Simulation summary

formula, system, method, remark, result
an N vacancy near the interface of pseudomorphic Al0.5Ga0.5N on GaN(0001), "3.6 Å into the GaN from interface 2, the N face, (000-1), of GaN against Al0.5Ga0.5N, at a site bonded to 4 Ga", HSE06 hybrid DFT, one site in one model; this method missed its lab check, vertical level above valence band of GaN (charge +1 to 0) 3.71 eV; relaxation energy after the vertical transition (charge +1 to 0) 0.60 eV; vertical level above valence band of GaN (charge 0 to +1) 2.26 eV; relaxation energy after the vertical transition (charge 0 to +1) 0.85 eV; mass-weighted displacement ΔQ between the charge states (+1/0) 3.3 amu^½ Å
nitrogen vacancy (V_N) in the vicinity of the HfO2/GaN(0001) interface, "GaN side of interface 2, the N-face (000-1) of GaN facing HfO2, 0.9 Å in, 3 Ga and 1 Hf neighbours", HSE06 hybrid DFT, one site in one model; a metastable level; this method missed its lab check; includes rebonding, vertical level above valence band of GaN (charge 0 to -1) 3.39 eV; relaxation energy after the vertical transition (charge 0 to -1) 0.74 eV; vertical level above valence band of GaN (charge -1 to 0) 1.86 eV; relaxation energy after the vertical transition (charge -1 to 0) 0.80 eV; mass-weighted displacement ΔQ between the charge states (0/-1) 8.6 amu^½ Å